2H-Si$_{0.5}$Ge$_{0.5}$; PET-OMAD-S (machine-learned potential); mean atomic volume 21 Å³ per atom
SnGe3Se2Te2 in C2/m; MACE-MPA-0 (machine-learned potential); bulk modulus B 49 GPa
cubic Be$_3$CdTe$_4$ in P$\bar{4}$3m; GGA-PBEsol; crystal density 5.406 g/cm³; average nearest-neighbor distance 2.505 Å; a 5.844 Å; mean distance between the beryllium site and the 4 closest atoms 2.474 Å
rhombohedral SnZnLi$_3$ in R3m, +3.6% uniaxial strain parallel to [0001]; GGA-PBE; average transverse strain -0.198 %
cubic ordered GeZr$_{0.5}$Ti$_{0.5}$O$_3$ in Fm$\bar{3}$m; LAK (remark: doubtful); reciprocal of the direction-averaged inverse hole effective mass 1.630 m_0
monoclinic ordered W$_{0.4}$Mo$_{0.6}$ in C2/m, under uniaxial strain of +2% in the [001] direction, other dimensions fixed; optB86b-vdW; DOS near E$_F$ (about ±0.2 eV) 0.581 states/eV per atom
cubic iridium monosilicide in Pm$\bar{3}$m, pressure: 1.5 GPa; GGA-PBE (remark: without LO-TO splitting); top zone-centre optical mode 182 cm^-1
trigonal zirconium disulphide in P$\bar{3}$m1; PBE+D3(BJ); static dielectric constant κ 37; vs measured: static permittivity 34.5 (CdI2 type, in the basal plane, 298 K, from oscillator fit to reflectance, infrared reflectance)
trigonal Cu$_2$EuGeSe$_4$ in P3$_1$21; PBE+U; max. atomic spin moment m$_s$ 6.740 Bohr magnetons
monoclinic SnIn$_3$Ag$_3$Sb in Pm, +2.4% biaxial strain parallel to (010); r²SCAN+rVV10; theoretical energy band gap 0.0 eV
tetragonal CdBa$_4$O$_5$ in I4/mmm; SevenNet-0 (machine-learned potential); bulk modulus B 54 GPa
AlTaO4 in Cmmm, +3.6% shear strain between [100] and [001]; GGA-PBE (remark: without LO-TO splitting); top zone-centre optical mode 822 cm^-1
orthorhombic ordered Sn$_{0.5}$Si$_{0.5}$O$_2$ in Cmmm; SCAN; formation energy from the elements -2.3 eV per atom
hexagonal Hg$_2$Na$_2$CS in P$\bar{6}$m2; LDA; crystal density 6.881 g/cm³; average nearest-neighbor distance 2.581 Å; a 4.174 Å; lattice parameter c 7.858 Å; mean distance between the sulfur site and the 3 closest atoms 2.410 Å
rhombohedral ordered SnTe$_{1.5}$S$_{0.5}$ in R$\bar{3}$m; MACE-MPA-0 (machine-learned potential); stiffness matrix element C44 6.12 GPa; Hill-averaged Poisson ratio 0.363; longitudinal sound velocity v$_l$ (polycrystalline) 2.399 km s⁻¹; polycrystalline transverse sound velocity 1.113 km s⁻¹; elastic Debye temperature θ$_D$ 118.2 K
tetragonal ordered PbTi$_{0.5}$Zr$_{0.5}$O$_3$ in P4/mmm; GGA-PBEsol (remark: doubtful); effective mass of electrons 0.75 m_0
cubic potassium bromide in Fm$\bar{3}$m, in the KI lattice; GW (G0W0 from PBE); theoretical smallest direct gap 6.510 eV; vs measured: unstrained KBr (rock-salt, Fm-3m): band gap 7.5 eV (approximate)
anti-rutile dititanium nitride, -0.5% biaxial strain parallel to (001); GGA-PBE; strain component in the direction normal to (001) 0.245 %
rhombohedral AgMg in R$\bar{3}$m, -3% biaxial strain parallel to (0001); LDA; a 2.892 Å; lattice parameter c 13.79 Å; crystal density 6.588 g/cm³; average nearest-neighbor distance 2.842 Å; shortest center-to-vertex distance in the Ag coordination polyhedron 2.842 Å; longest Ag–X distance (X = first-shell neighbor) 2.892 Å; vs measured: unstrained AgMg (beta', Pm-3m): density 6.089 g/cm³ (single crystal, 150 K)
monoclinic Fe$_4$OF$_7$ in Pc; r²SCAN; theoretical lowest unoccupied minus highest occupied band energy on the Brillouin-zone sampling grid (can exceed the band gap, 0 if smaller than 0.1 eV) 0.00 eV
monoclinic ordered PtNiGa$_{1.5}$Al$_{1.5}$ in Pm, +3% biaxial strain parallel to (001); RPBE; mean atomic volume 16 Å³ per atom
ScSb3Se3Te3 in R3m; PBE+D3(BJ); mean atomic volume 28 Å³ per atom
Ga3PAs2 in P3m1, +0.75% biaxial strain in the (0001) plane; GGA-PBE; strain component in the direction normal to (0001) -0.305 %
orthorhombic TiBaS$_2$H$_2$ in Pmm2; PET-OMat-S (machine-learned potential); formation energy from the elements -0.9 eV per atom